[r2SCAN + Boltzmann transport] hcp Ru(10-10) with a F coverage of 7.6 atoms/nm², randomly deposited and annealed, mean of 2 samples, cut with its top layer 0.78 Å above the next, 92 Å² surface cell (remark: this method missed its lab check): drift-momentum loss fraction 1 − p on electron scattering (specular = 0) = 0.809, one surface's contribution to (ρ − ρ_0)d in a thick film, averaged over all current directions = 5.47 μΩ cm nm, resistivity increase due to surface scattering times film thickness, per surface, for thick films carrying current along [1-210] = 7.27 μΩ cm nm, resistivity increase due to surface scattering times film thickness, per surface, for thick films carrying current along [0001] = 3.68 μΩ cm nm
[r2SCAN+rVV10] hexafluoroacetylacetone (enol) adsorbed on Mo(110), with half a layer of O in threefold hollows (2×1), coverage 0.89 per nm², intact (remark: at best metastable, as a reacted form is lower in r2SCAN+rVV10): Q_Bader(adsorbate), net = -1.11 e, adsorbate-induced work function change = -0.11 eV